We ran DFT (r2SCAN) on NiAu4In (P4/mmm) and found that its volume is 17.0 A^3/atom.